Computed values

At the r²SCAN level, layered hexagonal Al0.67Sc0.33N alloyed with B (8.33% of the cation sublattice), flat layers imposed (in-plane cell vectors of the wurtzite phase's (0001) plane scaled by -2% biaxial strain, one special quasi-random Al28Sc16B4N48 cell) (remark: not checked against measurements) shows an energy above the wurtzite film of 274.3 meV per formula unit. According to r2SCAN (VASP), one Al atom replacing one C atom at the (5,3)-type triple Shockley SF on (0001) in carborundum in P6_3mc (4H, Zhdanov sequence running toward the Si face, q = -1, with respect to the same defect at the bulk cubic site on the polar fault's low-energy side) (remark: not checked against measurements; uncertain by about 0.01 eV from the potential step across the fault) has a site energy ΔE in a cubic stacking environment, 0.9 Å from the centre of the planar defect towards the cation-terminated face of 0.010 eV, a site energy at 1.6 Å from the fault center toward the anion face (cubic stacking) of 0.110 eV, an E_seg (hexagonal stacking, 3.5 Å from the fault midplane toward the cation face) of 0.061 eV, a site energy at 4.1 Å from the fault center toward the anion face (cubic stacking) of 0.158 eV and a relative defect energy ΔE at a hexagonal (h) site 14.2 Å from the fault mid-plane towards the anion-polar face of 0.304 eV. According to r²SCAN, wurtzite AlN with Mg on 8.33% of the cation sites and Zr on 8.33% of the cation sites ((0001) film at +1% biaxial strain, one quasi-random Al40Mg4Zr4N48 cell) (remark: not checked against measurements) has a c-axis longitudinal acoustic velocity with piezoelectric stiffening of 9.63 km s⁻¹. At the HSE06 level, interstitial H near the interface of Al2O3 on As-terminated In0.5Ga0.5As(001) (1.6 Å into the In0.5Ga0.5As from interface 2, the lower As-terminated (001) face of In0.5Ga0.5As against Al2O3, bonded to 1 As at charge +1, bonded to 1 As at charge -1) (remark: one site in one model; one charge is only metastable; not converged with the cell's size; this method missed its lab check) shows a +1/-1 CTL relative to the In0.5Ga0.5As VBM of 0.58 eV, a trap level (+1/-1) below EC of In0.5Ga0.5As of -0.06 eV, a defect level (+1/-1) above EV of a-Al2O3 of 4.16 eV and an E_CBM(a-Al2O3) − ε(+1/-1) of 1.28 eV. At the harmonic transition-state theory on r2SCAN+rVV10//rev-vdW-DF2 level, the dissociation of adsorbed IrHF5 into adsorbed IrF5 and H on the Al/Ir-terminated IrAl(110) surface (remark: the same calculation in rev-vdW-DF2 missed its lab check on barriers) shows a log10(kf/s⁻¹) at 200 °C of 12.8, a log10(kf/s⁻¹) at 300 °C of 12.8, a log10(kf/s⁻¹) at 400 °C of 12.9 and a log10 of the reverse rate constant in s⁻¹ at 300 °C, per site at unit coverages of 2.8. According to GGA-PBEsol, Sc-substituted wurtzite GaN (33.3% cation-site substitution) ((0001) film, 0% epitaxial strain, one Ga32Sc16N48 SQS supercell) (remark: not checked against measurements) has a thickness-extensional coupling factor squared, k_t² of 9.6 %. At the r²SCAN level, an O atom (bonded to 1 Ga and 2 Zn; 2.97 Å from the defect) at interstitial H (charge -1; as a hydroxyl; nearest metals Zn at 2.3 Å, Ga at 2.3 Å, Ga at 2.5 Å, Ga at 3.2 Å and Zn at 3.3 Å) in amorphous Ga-Zn-O with Ga:Zn = 1:1 (remark: not checked against measurements; a learned potential made the glass; it may ionize in a larger cell; metals trap two of the electrons, and in HSE06 such forms are almost never as stable as charge +1; includes a lasting rearrangement of the glass; without the cell's charged background, about 0.2 eV higher per unit of positive charge; with the core hole its sign may differ) shows an O 1s binding energy shift in the initial-state approximation, relative to the O mean in the pristine film of -0.13 eV and an initial-state chemical shift of the O 1s XPS binding energy from the same atom's defect-free value of 0.28 eV. According to r2SCAN ΔSCF, an O atom (neighbours Zn at 2.08 Å (which has 4 O), Ga at 2.13 Å (4 O), In at 2.16 Å (6 O), In at 2.17 Å (5 O); 2.52 Å from the defect) at interstitial H (charge -1; as H on metal; nearest metals Ga at 1.6 Å, Zn at 1.8 Å, Zn at 2.5 Å, Ga at 2.6 Å and Zn at 2.7 Å) in a-InGaZnO4 obtained at a quenching rate of 3 K ps⁻¹ (remark: not checked against measurements; a learned potential made the glass; usually not the lowest form at this charge; without the cell's charged background, about 0.2 eV higher per unit of positive charge) has an O 1s chemical shift in binding energy, referenced to the average of all O sites in the defect-free film of -0.59 eV. At the optB88-vdW//rev-vdW-DF2 level, CCHCHCHCC adsorbed on Al-terminated RuAl(100) (remark: the same calculation in rev-vdW-DF2 missed its lab check) shows a formation energy relative to CH4(g) and H2(g) of 8.65 eV. According to GGA-PBEsol, migration of the As interstitial in hafnon (hafnium(IV) silicate) (path: the lowest for long-range travel along one line, charge -1) (remark: not checked against measurements) has a diffusion barrier of 0.61 eV. According to r2SCAN molecular dynamics, one impact of a neutral 25 eV Ar atom on bare Si(100), with buckled dimers (p(2×2)) (incident along the normal, aimed at a point 0.1 Å from the middle of the widest gap between the top atoms, on a line that passes 2.00 Å from Si 1.4 Å below the top and 0.10 Å from Si 2.7 Å below the top, slab at 0 K, depths below the host's highest atom, negative above it) (remark: one trajectory, not a mean) has a distance from the impinging particle to its closest neighbor after 1.2 fs of simulation time of 3.79 angstrom, a distance from the impinging particle to its closest neighbor after 7.1 fs of simulation time of 3.46 angstrom, a distance from the impinging particle to its closest neighbor after 13 fs of simulation time of 3.06 angstrom, a distance from the impinging particle to its closest neighbor after 19 fs of simulation time of 2.61 angstrom, a distance from the impinging particle to its closest neighbor after 25.3 fs of simulation time of 2.27 angstrom and a distance from the impinging particle to its closest neighbor after 32.4 fs of simulation time of 1.72 angstrom. According to CCSD(T)//ωB97X-D3(BJ), the gas-phase ion-pair dissociation e⁻ + WH2Cl2 → WHCl2⁺ + H⁻ + e⁻ (remark: not checked against measurements) has a 0 K thermochemical threshold energy of 10.25 eV. According to ωB97M-V//ωB97X-D3(BJ), the gas-phase dissociative ionization e⁻ + SiCpF2 → SiF2⁺ + Cp + 2 e⁻ (remark: not checked against measurements) has a 0 K thermochemical threshold energy of 11.61 eV. According to r²SCAN, an In atom (bonded to 5 O at 2.08 to 2.19 Å) (the higher in coupling of 2 such) in amorphous InGaZnO_x (In/Ga/Zn molar ratio 10/1/1) (undefected host, quenched structure no. 4) (remark: such values missed their lab check, which had only other elements; a learned potential made the glass) has a C_Q(¹¹⁵In) of 202 MHz and an asymmetry parameter of the nuclear quadrupole interaction of 0.53. According to r²SCAN, an O atom (bonded to 2 In and 1 Ga; 3.81 Å from the defect) at an O vacancy (charge 0; the missing O was bonded to 3 In and 1 Ga; nearest metals Ga at 1.7 Å, In at 2.2 Å, In at 2.5 Å, In at 2.6 Å and Zn at 3.1 Å) in amorphous In-Ga-Zn oxide (In:Ga:Zn = 1:3:2) (remark: such values missed their lab check; a learned potential made the glass) has a ¹⁷O quadrupole coupling constant (C_Q) of 4.58 MHz and an asymmetry parameter of the nuclear quadrupole interaction of 0.28. According to harmonic transition-state theory on optB88-vdW//rev-vdW-DF2, the dissociation of adsorbed CH3NCH2 into adsorbed CH3N and CH2 on the Al-terminated Al3Ta(110) surface (remark: the same calculation in rev-vdW-DF2 missed its lab check on barriers) has a log10(kf/s⁻¹) at 200 °C of 4.5, a log10(kf/s⁻¹) at 300 °C of 6.2, a log10(kf/s⁻¹) at 400 °C of 7.4, a log10 of the reverse rate constant in s⁻¹ at 300 °C, per site at unit coverages of -1.9 and a log10 of the reactive sticking probability at 300 °C of 0.0. At the ωB97M(2)//PBE0-D3(BJ) level, the gas-phase reaction BiH2(NHtBu) → BiH + tBuNH2 (remark: not checked against measurements; spin-orbit coupling is treated only roughly) shows a 298 K reaction enthalpy of -21.6 kJ mol⁻¹. According to HSE06 on r2SCAN geometries, an In atom (bonded to 6 O; 2.63 Å from the defect) at interstitial H (charge +1; as a hydroxyl; nearest metals In at 2.5 Å, In at 2.6 Å, In at 2.9 Å, In at 3.2 Å and Zn at 3.2 Å) in amorphous In-Zn-O with In:Zn = 1:1 (remark: such values missed their lab check, which had only other elements; a learned potential made the glass; includes a lasting rearrangement of the glass) has a C_Q(¹¹⁵In) of 106 MHz. At the r²SCAN level, an O vacancy near the interface of amorphous Al2O3 on amorphous InGaZn4O7 (0.7 Å into the amorphous Al2O3 from interface 1, total charge +1, reaction: H in the O vacancy → the vacancy + H on a nearby anion) (remark: one path at one site in one model; the products have a lower arrangement; only H's modes are counted; not checked against measurements) shows a zero-point energy correction to the forward activation energy, with hydrogen of -0.068 eV, a ΔZPE of the forward barrier for D of -0.048 eV, a ZPE(transition state) − ZPE(final state) for hydrogen of -0.169 eV, a ZPE correction to the reverse activation energy (D) of -0.120 eV, a zero-point energy contribution to ΔE of reaction, with hydrogen of 0.101 eV and a difference in zero-point energy between products and reactants, with deuterium of 0.072 eV. According to r2SCAN+rVV10, the reaction HfCl4 → HfCl3* + Cl* at a full inhibitor layer of 2,2,6,6-tetramethyl-3,5-heptanedione (enol) (bound by Hthd + OH* → C11H19O2* + H2O; 1.7 per nm²), less one molecule per cell, on amorphous HfO2 with 6.7 OH per 100 Å² of surface (supercell area of 1.19 nm²) (remark: not checked against measurements; one patch of a glass that a learned potential made) has a saddle-point energy relative to the isolated reactants of -2.31 eV, an activation energy from the adsorbed state of 0.36 eV, a ΔETS = ETS(with inhibitor) − ETS(without inhibitor), best site on each surface of -0.04 eV and a reaction energy from the separated reactants to the adsorbed products of -2.83 eV. According to r²SCAN, an H atom (neighbours Ga at 1.61 Å (which has 3 O), In at 2.08 Å (5 O); nearest O at 2.65 and 2.67 Å) at an O vacancy holding one H (charge 0; as H on metal; the missing O was bonded to 2 In, 1 Ga and 1 Zn; nearest metals In at 1.9 Å, In at 2.0 Å, In at 2.6 Å, In at 2.8 Å and Ga at 3.4 Å) in amorphous InGaZnO_x (In/Ga/Zn molar ratio 2/3/1) (remark: a learned potential made the glass; this form is never the stable one in HSE06) has an atomic s spin population ρs in the PAW sphere of 0.003 electrons. At the CCSD(T)//ωB97X-D3(BJ) level, the gas-phase dissociative electron attachment e⁻ + OsBr → Os + Br⁻ (remark: not checked against measurements; includes a large, rough spin-orbit shift) shows a 0 K thermochemical threshold energy of -0.42 eV. At the ωB97M-V//ωB97X-D3(BJ) level, the gas-phase oxygen transfer CoCp(CO) + N2O → CoOCp(CO) + N2 (remark: this method missed its lab check on activation energies; part of the path wasn't followed, so the barrier may be higher) shows a TS enthalpy at 298 K vs. separated reactants (triplet path, step 1 of 2) of 81.4 kJ mol⁻¹. At the LAK + defect scattering theory level, a Pd interstitial in palladium monosilicide in Pnma (remark: not checked against measurements) shows an orientationally averaged specific residual resistivity (dilute limit) of 8.32 μΩ cm per at.%.